DFT results

Within HSE06, RbBa2TaO5 (100) (Immm) (film 4.0 angstroms in thickness) is found to have an average nearest-neighbour interatomic distance of 2.177 Å, a slab thickness d between the centres of the outermost atoms of 4.955 Å and a closest atom–atom distance of 1.801 Å.
A neutral Ta-on-Hf antisite (3-fold site) in Hf2Ta2C3 (R3m) (28-atom cell) was studied in r2SCAN+SOC (remark: doubtful: the average over energy may be far from the value at the Fermi level itself, and can even change the other way), where its near-Fermi-level density of states (DOS, window half-width ≈ 0.4 eV) equals 0.371 states/eV per atom.
Cd4HgS4Se (Imm2) was studied in r2SCAN+SOC (remark: doubtful: it includes the strain energy of another functional's geometry), where its ΔH_f equals -0.70 eV per atom.
SrPdAuAs2 (100) (P4/nmm) (film 6.7 angstroms in thickness) was studied in vdW-DF3-opt1, where its vacuum work function equals 4.44 eV.
Within BEEF-vdW, a (110) slab of AuAg4 (approximately 9 Å thick, {210} in cubic notation) is found to have a vacuum work function of 4.34 eV.
Within PBEsol, a neutral La vacancy in LaSc2Zn (P4/mmm) (32-atom cell, from the pure elements) is found to have an E_f of 1.86 eV.
Within PBEsol, a Gd-for-Sr substitution in orthorhombic SrCuO2 (site fraction 1/8) is found to have a near-Fermi-level density of states (DOS, window half-width ≈ 0.4 eV) of 0.211 states/eV per atom, a spin polarization around the Fermi energy of -0.84 %, a total magnetization of the cell of 6.958 Bohr magnetons and a largest local magnetic moment (spin contribution) of 6.779 Bohr magnetons.
The neutral O vacancy (3-fold site) in NaNiAsO4 (P-1) (periodic cell with 42 atoms) was studied in HSE06, where its maximum host-atom displacement Δr_max equals 0.512 Å.
The (100) surface of MgMnSi (P4/nmm) (5.7 Å film) was studied in BEEF-vdW, where its vacuum work function equals 4.34 eV.
Within PBEsol, Ga substituting for Fe in L12 Fe3Pt (Pm-3m) (1 in 24) (remark: doubtful) is found to have a total magnetization of the cell of 60.78 Bohr magnetons.
Te substituting for Se in AlSeAt (C2/m) (1 in 12) was studied in r2SCAN+D3(BJ), where its cell length a equals 15.12 Å, its unit cell dimension b equals 3.977 Å, its lattice constant c equals 7.229 Å, its average of the 3 shortest interatomic distances from the doping site equals 2.656 Å and its per-atom volume change ΔV/V_0 equals 1.232 %.
Within r2SCAN, a neutral H interstitial defect in Ga3AlAs2Sb2 (P1) (32-site supercell, all Δμ = 0 relative to the elemental phases) is found to have an E_f of 1.38 eV.
Within HSE06, Rb4Na2BiAs (C2/m) (remark: doubtful: it includes the strain energy of another functional's geometry) is found to have an energy relative to the composition-weighted average of Rb2NaBi and Rb2NaAs in their P63/mmc forms of 9.827 meV per atom.
Ni2Co4PdPt (Pm) was studied in TM (remark: doubtful: it includes the strain energy of another functional's geometry), where its energy relative to the composition-weighted average of NiCo2Pd and NiCo2Pt in their P3m1 forms equals -1.611 meV per atom.
Within HSE06, the neutral As vacancy in ScNi4As2 (P42/mnm) (28-site supercell, all Δμ = 0 relative to the elemental phases) (remark: doubtful: it includes the strain energy of another functional's geometry) is found to have an E_f of 3.19 eV.
Within vdW-DF2, Mn4Co2SiGe (P-4m2) (remark: doubtful: it includes the strain energy of another functional's geometry) is found to have an energy relative to the composition-weighted average of Mn2CoGe and Mn2CoSi in their F-43m forms of -0.244 meV per atom.